Calculated properties

PBEsol on HSE06 geometries run on monoclinic zirconium(IV) oxide (#14), Oᵢ–Hᵢ, charge 0, spin 1/2, about C1 symmetry, nucleus: Zr with 8 O at 2.06 to 2.36 Å, 4.26 Å from the atom with the most spin (remark: this charge is never the stable one; the isotropic part is numerically unsure by about 3 MHz; the isotropic part lacks core polarization) finished: a_iso(⁹¹Zr) = -4.90 MHz